We ran r2SCAN meta-GGA on NaMnO2 (C2/c) and found that its G-modulus is 46 GPa and its Young's modulus (Y) is 122 GPa.
We ran r2SCAN meta-GGA on La3Si3Sb (P4/mmm, No. 123) and found that its ΔHf is -0.7 eV per atom.
We ran r2SCAN meta-GGA on chromium iron phosphide (CrFeP2) (Pmn21, No. 31) and found that its volume per atom is 12 Å³/atom.
When TiNb3O6 (R-3) is calculated with r2SCAN+U, the volume per atom is 13 Å³/atom.
We ran r2SCAN meta-GGA on gallium niobium oxide (Ga2NbO5) (P1, No. 1) and found that its ΔHf is -2.3 eV per atom.
We ran r2SCAN meta-GGA on Li3YMn2Zr2N6 (P3m1, No. 156) and found that its ΔHf is -1.2 eV per atom.
We ran HSE06 hybrid DFT on cesium zirconium fluoride (CsZr3F13) (R-3m, No. 166) and found that its calculated direct gap Eg^dir is 7.93 eV.
We ran r2SCAN+rVV10 on TiTa4Se5S3 (P63mc, No. 186) (remark: the magnetic order is undecided) and found that its maximum local magnetic moment is 0.65 μ_B, its saturation magnetization is 0.00 T and its absolute DOS spin polarization at EF is 0.00 %.
We ran r2SCAN+rVV10 on magnesium titanium selenide (Mg2Ti2Se5) (P21/m, No. 11) and found that its ΔHf is -1.3 eV per atom.
We ran r2SCAN meta-GGA on calcium platinum tungsten oxide (CaPtW3O12) (R-3, No. 148) and found that its magnetization M is 0.0 Bohr magnetons per atom.
We ran revTPSS on MnFe5 intermetallic (F-43m, No. 216) and found that its volume per atom is 11 Å³/atom.
When lanthanum magnesium hydride (LaMg2H7) (P41212, No. 92) is calculated with r2SCAN meta-GGA, the magnetization M is 0.0 Bohr magnetons per atom.